Computed values

| crystal | space group | system | functional | remark | result |
|---|---|---|---|---|---|
| NiAl2 | P-3m1 | +1% biaxial strain in the (0001) plane | MEAM (force field) | without LO-TO splitting | top optical phonon 324 cm⁻¹ |
| hexagonal InBNP | P-6m2 | - | LDA | without LO-TO splitting | top optical phonon 765 cm⁻¹ |
| CuGaSTe | Aem2 | - | optB86b-vdW | doubtful: it includes the strain energy of another functional's geometry | energy of formation -0.37 eV per atom |
| In4AlP2Sb3 | R3m | - | r²SCAN | - | energy of formation -0.25 eV per atom |
| cubic barium silver antimonide (Ba2AgSb) | Fm-3m | +1% biaxial strain in the (110) plane, other dimensions held | PBE+D3(BJ) | - | lowest optical phonon at the zone centre (negative if imaginary) 57.33 cm⁻¹ |
| cubic vanadium disulfide | Pa-3 | - | HSE | - | net moment 1.00 μB per atom |
| trigonal scandium copper indium oxide (ScCu2InO4) | P-3m1 | - | GGA-PBEsol | doubtful | static permittivity 11.3 |
| orthorhombic InScTe2H2 | Pmm2 | on the lattice of ScGaTe2H2 | GGA-PBEsol | - | mean distance to the nearest neighbour 2.249 Å; mean distance from the In site to its 2 nearest neighbours 1.910 Å |